First-principles data

Calculations on Ga5AlBi6 [#156] with PET-OMAD-S (machine-learned potential) yield a bulk modulus B0 of 38 GPa.
With PBE, we obtain for Cr3MnSe4 [P2/m] a mean density of states in a window of roughly ±0.2 eV centred on EF of 0.748 states/eV per atom, a spin polarization near EF of -17.17 % and a largest local magnetic moment (spin contribution) of 3.593 μB.
With MACE-MPA-0 (machine-learned potential), we obtain for CdZn4S4Se [#160] a bulk modulus B0 of 61 GPa.
With LAK, we obtain for MnP-type nickel monosilicide [#62] a mean density of states in a window of roughly ±0.2 eV centred on EF of 0.246 states/eV per atom.